{"formula": "the reaction SiN* → N* + Si* on Ni-terminated δ-Ni2Si(100) (axes b < a < c)", "xc": "RPBE//rev-vdW-DF2", "remark": "not checked against measurements; the surface itself rearranges", "ΔE of reaction with adsorbates at infinite separation [eV]": 0.23}
{"formula": "OH-terminated amorphous SiO2 (4.1 OH nm⁻²)", "case": "reaction [C4H12NSi]* + Ru(dmbd)(CO)3 → [C4H12NSi]Ru(dmbd)(CO)2* + CO (Ru(dmbd)(CO)3 = tricarbonyl(2,3-dimethylbutadiene)ruthenium) at a full inhibitor layer of bis(dimethylamino)dimethylsilane (bound by SiMe2(NMe2)2 + H* → SiC4H12N* + C2H7N; 2.1 per nm²), less one molecule per cell,, 1.45 nm² periodic slab model", "xc": "rev-vdW-DF2//r²SCAN+rVV10", "remark": "not checked against measurements; one patch of a glass that a learned potential made; the reference layer relaxed to a lower form; the slab has a lower form", "ΔE_rxn (separated reactants → adsorbed products) [eV]": 0.84, "reaction energy including product desorption, relative to the separated reactants [eV]": 1.01}
{"formula": "SiHI3(ads) → SiHI2(ads) + I(ads) on Si-terminated Mo3Si(110)", "xc": "r²SCAN+rVV10//rev-vdW-DF2", "remark": "not checked against measurements", "ΔE of reaction with adsorbates at infinite separation [eV]": -0.44}
{"formula": "reaction RuCp2* + O* → Ru(cyclo[CCHCHCHCH])(Cp)* + OH* on Ru(10-15)", "xc": "optB88-vdW//rev-vdW-DF2", "remark": "this method puts whole depositions too far uphill", "ΔE of reaction with adsorbates at infinite separation [eV]": -0.73}
{"formula": "the reaction Al(N(CH3)2)* + H* → Al* + HN(CH3)2* on Al-terminated γ-TiAl(110)", "xc": "optB88-vdW//rev-vdW-DF2", "remark": "this method puts whole depositions too far uphill", "ΔE of reaction with adsorbates at infinite separation [eV]": 0.85}
{"formula": "vitreous Al2SiO5", "case": "reaction Si-O + H2O → Si-OH + H-O of one molecule with one Si-O bond, reaction at Si in 4-fold O coordination, cleaving a representative 1.66 Å bond to O that is linked to 1 Si and 2 Al at 106° and 116° to the cleaved bond", "xc": "r²SCAN on r²SCAN+rVV10 geometries", "remark": "the same calculation in r2SCAN+rVV10 missed its lab check on reaction energies; a learned potential made the glass; other bonds change too; the search is unsure in glasses with a metal; the attacked bond doesn't fully break", "reaction energy relative to the gas-phase molecule and the pristine glass (negative = exothermic) [eV]": 1.13}
{"formula": "hydroxylated rutile SnO2(110) with 4.7 terminal OH and 4.7 bridging OH per nm²", "case": "reaction O-Sn(NMe2)3* → O-SnH(NMe2)2* + MeN=CH2 (β-hydride elimination; following O-H* + Sn(NMe2)4 → O-Sn(NMe2)3* + HNMe2; the grafted Sn is bonded to one O and one OH of the surface), 1.29 nm² simulation cell", "xc": "r²SCAN+rVV10", "remark": "not checked against measurements; sensitive to the slab's thickness", "reaction energy to separated products at the most favorable site found [eV]": 1.29}
{"formula": "reaction Al(iPr-amd)Cl* → AlCl* + iPr-amd* on Al/Co-terminated CoAl(110)", "case": "iPr-amd: N,N'-diisopropylacetamidinate", "xc": "RPBE//rev-vdW-DF2", "remark": "this method puts whole depositions too far uphill; the program warned about an electronic state", "ΔE of reaction with adsorbates at infinite separation [eV]": 1.14}
{"formula": "bare W(110)", "case": "reaction [S]* + HfCpCl3 → Cl* + [S]Hf(C5H5)Cl2* (HfCpCl3 = trichloro(cyclopentadienyl)hafnium) at a full inhibitor layer of butanethiol (bound by BuSH → C4H9* + S* + ½ H2; 2.7 per nm²), 1.48 nm² cell", "xc": "rev-vdW-DF2//r²SCAN+rVV10", "remark": "not checked against measurements", "ΔE_rxn (separated reactants → adsorbed products) [eV]": -0.24}
{"formula": "the reaction Al(CH3CH(CH2)CH3)2(Cp)* → Al(CH3CH(CH2)CH3)(Cp)* + CH3CH(CH2)CH3* on Al/Ni-terminated NiAl(110)", "xc": "RPBE//rev-vdW-DF2", "remark": "this method puts whole depositions too far uphill", "ΔE of reaction with adsorbates at infinite separation [eV]": -0.36}
{"formula": "amorphous organosilica (SiCOH) with a quarter of its siloxane linkages replaced by Si-CH2-Si (represented by Si32C16O48H32)", "case": "reaction Si-C + H2O → Si-OH + H-C of one molecule with one Si-C bond, at a typical Si–C linkage of 1.87 Å, target Si bonded to 2 O and 2 C, leaving C to 2 H and 2 Si, with Si–C–X angles of 108°, 108° and 120°", "xc": "PBE0-D3(BJ) on r²SCAN+rVV10 geometries", "remark": "the same calculation in r2SCAN+rVV10 missed its lab check on reaction energies; the glass is a bond-switching model", "reaction energy relative to the gas-phase molecule and the pristine glass (negative = exothermic) [eV]": -0.15}
{"formula": "H elimination from the CH3CH(CH2)CH3 ligand of Ta(CH3CH(CH2)CH3)Cl4* to give Ta(CH3C(CH2)CH3)Cl4* and H* on Al-terminated Al3Ta(110)", "xc": "optB88-vdW//rev-vdW-DF2", "remark": "this method puts whole depositions too far uphill", "ΔE of reaction with adsorbates at infinite separation [eV]": 0.53}
{"formula": "the reaction CH2C(O)CHC(CH2)O* → CH2CCHC(CH2)O* + O* on Ni/Si-terminated NiSi(010) (axes b < a < c)", "xc": "rev-vdW-DF2", "remark": "not checked against measurements", "ΔE of reaction with adsorbates at infinite separation [eV]": -0.71}
{"formula": "otherwise Cl-passivated Si(001)-(2 × 1) surface", "case": "reaction GeH2(g) → GeH2* (addition to dangling bonds; the Ge atom bridges the two sites) at the two atoms of one dimer (bare Si and bare Si), computational cell spanning 2.36 nm^2", "xc": "HSE06-D3(BJ)//r²SCAN+rVV10", "remark": "not checked against measurements", "reaction energy ΔEr with respect to the isolated reactants [eV]": -3.33}
{"formula": "Pt(CH2)(CH3)* fragmentation step giving Pt(CH3)* + CH2* on an Pt(111) slab", "xc": "rev-vdW-DF2", "remark": "this method puts whole depositions too far uphill", "ΔE of reaction with adsorbates at infinite separation [eV]": 0.39}
{"formula": "the reaction CH2CCHCCH* → CH2CCHC* + CH* on Al-terminated θ-CuAl2(001)", "xc": "r²SCAN+rVV10//rev-vdW-DF2", "remark": "not checked against measurements; the surface itself rearranges", "ΔE of reaction with adsorbates at infinite separation [eV]": -0.50}